First-principles data

crystal, system, theory, remark, result
imidazole adsorbed on amorphous HfO2 with 6.7 OH per nm², "coverage 0.84 per nm², intact", r2SCAN+rVV10, "one small patch, and a learned potential made the glass", E_def(surface) 0.35 eV; adsorbate strain energy (distortion/interaction analysis) 0.04 eV; adsorbate-surface interaction energy relative to the deformed fragments -1.91 eV; change in nonlocal dispersion energy on adsorption -0.45 eV
hexafluorobutadiene adsorbed on bare Pt(111), "molecular adsorption, coverage 0.94 nm⁻²", r2SCAN+rVV10, -, E_def(surface) 0.26 eV; adsorbate strain energy (distortion/interaction analysis) 6.50 eV; adsorbate-surface interaction energy relative to the deformed fragments -10.29 eV; change in nonlocal dispersion energy on adsorption -0.73 eV
Sn(NMe2)4 adsorbed on a free monolayer of MoS2, "molecular adsorption, coverage 0.72 nm⁻²", r2SCAN+rVV10, -, E_def(surface) 0.00 eV; adsorbate strain energy (distortion/interaction analysis) 0.14 eV; adsorbate-surface interaction energy relative to the deformed fragments -0.88 eV; change in nonlocal dispersion energy on adsorption -0.66 eV
"AsH3 on hydroxylated wz-ZnO(10-10) (3.0 terminal OH, 3.0 bridging OH, 3.0 H2O per nm²)", "molecular adsorption, coverage 0.75 nm⁻²", r2SCAN+rVV10, -, E_def(surface) 0.01 eV; adsorbate strain energy (distortion/interaction analysis) 0.00 eV; adsorbate-surface interaction energy relative to the deformed fragments -0.35 eV; change in nonlocal dispersion energy on adsorption -0.18 eV; adsorption ΔZPE 0.04 eV; highest harmonic ν̃ of the adsorbate 2220 1/cm
Mn(MeCp)(CO)3 adsorbed on α-cristobalite SiO2(101) with 4.9 single silanols per nm², "molecular adsorption, coverage 0.61 nm⁻²", r2SCAN+rVV10, -, E_def(surface) 0.08 eV; adsorbate strain energy (distortion/interaction analysis) 0.01 eV; adsorbate-surface interaction energy relative to the deformed fragments -0.84 eV; change in nonlocal dispersion energy on adsorption -0.41 eV
Ta(NMe2)5 adsorbed on bare amorphous InGaZnO4, "molecular adsorption, coverage 0.86 nm⁻²", r2SCAN+rVV10, "partly dissociated, with a bond stretched by over 18%; one small patch, and a learned potential made the glass; at best metastable, as a reacted form is lower in r2SCAN+rVV10; a bond of the surface opens", E_def(surface) 3.54 eV; adsorbate strain energy (distortion/interaction analysis) 4.44 eV; adsorbate-surface interaction energy relative to the deformed fragments -11.55 eV; change in nonlocal dispersion energy on adsorption -0.99 eV
"WF6 on Ge(100)-(2×1) where every dimer carries one OH on one atom and one H on the other, the OH always on the same side of the row", "molecular adsorption, coverage 0.78 nm⁻²", r2SCAN+rVV10, -, E_def(surface) 0.31 eV; adsorbate strain energy (distortion/interaction analysis) 1.46 eV; adsorbate-surface interaction energy relative to the deformed fragments -2.69 eV; change in nonlocal dispersion energy on adsorption -0.35 eV
CO adsorbed on bare bixbyite Y2O3(111), "coverage 0.52 per nm², intact", r2SCAN+rVV10, -, E_def(surface) 0.02 eV; adsorbate strain energy (distortion/interaction analysis) 0.00 eV; adsorbate-surface interaction energy relative to the deformed fragments -0.52 eV; change in nonlocal dispersion energy on adsorption -0.11 eV; adsorption ΔZPE 0.04 eV; highest harmonic ν̃ of the adsorbate 2162 1/cm